Simulation summary

According to DFT (LDA), CsYCl2Br2 (R3m) has a calculated minimum direct band gap of 3.926 eV. According to evGW0@r2SCAN, the barium copper aluminum fluoride BaCuAlF6 (P312) (at 1.5 GPa) has a calculated minimum direct band gap of 5.102 eV. At the B3LYP level, B2Cl3I3 (P-6) shows a calculated minimum direct band gap of 4.447 eV. According to B1WC, CFC-12 (Fdd2) (at 3 GPa) has a calculated minimum direct band gap of 7.333 eV. According to HSE06+D3, C14H8Se2 (P2_1/c) (at 6 GPa) has a calculated minimum direct band gap of 2.844 eV. According to HSE06@PBE, defect chalcopyrite HgGa2Se4 (I-4) has a calculated minimum direct band gap of 1.769 eV. Experimentally, it has a smallest direct gap of 1.95 eV (thiogallate, 300 K, optical). According to hybrid DFT (HSE06), Mg2Zn2STe3 (R3m) has a calculated minimum direct band gap of 1.399 eV, a polycrystalline shear modulus in the Voigt-Reuss-Hill approximation of 17.26 GPa, a Hill Young's modulus E_H of 45.83 GPa, a C11 of 67.14 GPa, a C12 of 32.15 GPa and a C13 of 28.76 GPa. At the DD-RSH-CAM level, MgAg2SiO4 (I-4) (at 6 GPa) shows a calculated minimum direct band gap of 4.305 eV.